the Cu Σ11(332) grain boundary with C at interstitial site 1 and O substituted at the loose site was studied in r²SCAN (our DFT code, on a learned potential's structure, grain ang: 15, mesh ang: 32, relaxed ang: 11), where its ΔE_seg per defect equals -0.97 eV.

Within PET-MAD (a learned potential, grain ang: 16, relaxed ang: 11), a (101̄1) grain boundary in Ru with C at interstitial sites 1 and 3 is found to have a ΔE_seg per defect of -0.24 eV, a grain-boundary energy γGB of -0.18 J m-2 and an excess volume Vex of 1.01 Å.

a (10-11) grain boundary in Ru with S in hole 2 was studied in DFT-r2SCAN, where its ΔE_seg per defect equals -1.29 eV, its grain-boundary energy γGB equals -1.00 J m-2, its excess volume Vex equals 1.09 Å and its specific grain boundary resistance equals 0.673 fΩ m².

a Σ3(112) grain boundary in W with Si for its roomy atom was studied in r²SCAN (our DFT code, on a learned potential's structure, grain ang: 18, mesh ang: 48), where its ΔE_seg per defect equals -0.28 eV.

Within DFT-r2SCAN, a Σ17(334) boundary in molybdenum whose large-volume host atom is replaced by sulfur and whose small-volume host atom is replaced by carbon is found to have a ΔE_seg per defect of -1.56 eV, a grain-boundary energy γGB of 0.308 J m-2, an excess volume Vex of 0.969 Å and a specific grain boundary resistance of 1.171 fΩ m².

a Σ5(310) GB in Ir with interstitial S at site 1 was studied in r²SCAN (our DFT code, on a learned potential's structure, mesh ang: 32), where its ΔE_seg per defect equals -1.99 eV and its grain-boundary energy γGB equals 0.39 J m-2.

a Σ7 (123) CSL boundary in molybdenum with solute S in interstitial void 2 was studied in r²SCAN (our DFT code, on a learned potential's structure, mesh ang: 32), where its ΔE_seg per defect equals -2.89 eV.

a Σ9(114) grain boundary in W with Si in hole 1 and C in hole 3 was studied in DFT-r2SCAN, where its ΔE_seg per defect equals -1.67 eV, its grain-boundary energy γGB equals 0.1 J m-2, its excess volume Vex equals 0.864 Å and its specific grain boundary resistance equals 1.728 fΩ m².

Within r²SCAN (our DFT code, on a learned potential's structure, mesh ang: 32), a Σ = 11 (332) boundary in molybdenum containing a monovacancy at its most spacious host site is found to have a ΔE_seg per defect of -3.06 eV.

Within r²SCAN (VASP, on a learned potential's structure, cutoff ev: 450, mesh ang: 32, semicore: True), a Σ5(310) grain boundary in Mo with C in hole 1 and C in hole 2, in a 2-fold cell is found to have a ΔE_seg per defect of -2.01 eV and a grain-boundary energy γGB of -0.18 J m-2.

a Σ11(113) grain boundary in Rh with H in hole 1 was studied in r²SCAN (VASP, on a learned potential's structure, coarse mesh), where its ΔE_seg per defect equals -0.18 eV and its grain-boundary energy γGB equals 0.26 J m-2.

Within r²SCAN (our DFT code, on a learned potential's structure, mesh ang: 32), a Σ5(310) GB in Cu with interstitial S at site 1 is found to have a ΔE_seg per defect of -0.73 eV and a grain-boundary energy γGB of 0.39 J m-2.

Within r²SCAN (our DFT code, grain ang: 14, mesh ang: 32, relaxed ang: 9), a Σ3(111) grain boundary in Co with N for its tight atom, in a 4-fold cell is found to have a ΔE_seg per defect of 0.9 eV and a grain-boundary energy γGB of 0.83 J m-2.

a (101̄1) ruthenium grain boundary with the atoms at its large-volume site and its small-volume site removed was studied in DFT-r2SCAN, where its ΔE_seg per defect equals -2.82 eV, its grain-boundary energy γGB equals 0.545 J m-2, its excess volume Vex equals 0.0633 Å and its specific grain boundary resistance equals 0.29 fΩ m².

a Σ13(134) GB in Mo with O_i (site 3) + C_Mo (roomy site) + vacancy (tight site) was studied in PET-MAD (a learned potential, relaxed ang: 5.5), where its ΔE_seg per defect equals -1.41 eV, its grain-boundary energy γGB equals 0.71 J m-2 and its excess volume Vex equals 1.10 Å.

Within HSE06 (our DFT code, on a learned potential's structure, mesh ang: 24), a Σ27(115) iridium grain boundary (second variant) with hydrogen replacing the host atom at the small-volume site is found to have a ΔE_seg per defect of -0.52 eV and a grain-boundary energy γGB of 1.66 J m-2.

Within DFT-r2SCAN, a Σ11(113) grain boundary in Cu with O in hole 1 is found to have a ΔE_seg per defect of -0.63 eV and an excess volume Vex of 0.600 Å.

Within PET-MAD (a learned potential), a (10-13) grain boundary in Ru with C in hole 1 and O in hole 2 is found to have a ΔE_seg per defect of -0.7 eV and an excess volume Vex of 0.659 Å.

Within DFT-r2SCAN, the Mo Σ5(310) GB with S_i (site 1) + O_i (site 2) is found to have a ΔE_seg per defect of -2.38 eV and an excess volume Vex of 1.19 Å.

Within PET-MAD (a learned potential, grain ang: 15, relaxed ang: 10), a Σ17(410) grain boundary in Ir, second form, with S in hole 1 and N for its roomy atom, in a 2-fold cell is found to have a ΔE_seg per defect of -0.85 eV and an excess volume Vex of 0.763 Å.

the Mo Σ5(310) grain boundary with substitutional B at the tight site was studied in DFT-r2SCAN, where its ΔE_seg per defect equals -3.84 eV and its excess volume Vex equals 0.470 Å.

a (20-23) grain boundary in Ru with O in hole 3 was studied in PET-MAD (a learned potential, grain ang: 16), where its ΔE_seg per defect equals -0.65 eV and its excess volume Vex equals 0.498 Å.

Within r²SCAN (VASP, on a learned potential's structure, coarse mesh), a Σ13(134) Mo grain boundary with O at interstitial site 1 is found to have a ΔE_seg per defect of -2.47 eV.

Within r²SCAN (our DFT code, on a learned potential's structure, mesh ang: 32), a Σ5(310) grain boundary in Cu with O in hole 1 and S for its roomy atom is found to have a ΔE_seg per defect of -1.25 eV and a grain-boundary energy γGB of -1.03 J m-2.

Within r²SCAN (our DFT code, on a learned potential's structure, grain ang: 15, mesh ang: 42, relaxed ang: 9), a Σ3(112) grain boundary in W with C in hole 1, in a 2-fold cell is found to have a ΔE_seg per defect of -1.74 eV.

Within r²SCAN (VASP, on a learned potential's structure, coarse mesh, grain ang: 16, relaxed ang: 12), a Σ7 (123) CSL boundary in tungsten with solute H in interstitial void 2 is found to have a ΔE_seg per defect of -0.96 eV and a grain-boundary energy γGB of 1.72 J m-2.

Within r²SCAN (our DFT code, on a learned potential's structure, grain ang: 15, mesh ang: 24, relaxed ang: 10), W Σ9(114) GB (structure 2) + Cl_i (site 2) + Cl_W (large-volume site) is found to have a ΔE_seg per defect of -2.70 eV.

a Σ5(310) grain boundary in W with O in hole 1 was studied in HSE06 (our DFT code, on a learned potential's structure, mesh ang: 24), where its ΔE_seg per defect equals -3.44 eV.

a Σ13(510) Cu grain boundary with C at interstitial site 2 was studied in PET-MAD (a learned potential), where its ΔE_seg per defect equals -0.56 eV and its excess volume Vex equals 0.373 Å.

Within r²SCAN (VASP, on a learned potential's structure, coarse mesh), the Σ = 11 (113) boundary in iridium with phosphorus segregated to the large-volume substitutional site is found to have a ΔE_seg per defect of -1.66 eV and a grain-boundary energy γGB of -1.53 J m-2.

a Σ3(111) boundary in copper with one atom removed from the tightest site per 3-fold cell was studied in DFT-r2SCAN, where its ΔE_seg per defect equals -0.0227 eV, its grain-boundary energy γGB equals 1.142 J m-2 and its excess volume Vex equals 0.504 Å.

Within r²SCAN (our DFT code, on a learned potential's structure, mesh ang: 32), the Rh Σ3(112) GB with interstitial O at site 2 is found to have a ΔE_seg per defect of -0.52 eV.